intermetallic TaSn [I4/mmm]; WC; density of states within about 0.2 eV of the Fermi energy: 0.784 states/eV per atom; average Fermi velocity: 3.937 10⁵ m/s
niobium palladium platinum germanide (Nb2PdPtGe2) [Pmc21]; PBEsol; density of states within about 0.4 eV of the Fermi energy: 0.620 states/eV per atom
ZnAl3AsTe4 [P1]; PBEsol (remark: doubtful); electron effective mass: 0.34 mₑ
hafnium disulfide [P63/mmc]; LDA; cell volume per atom: 20.5 A^3/atom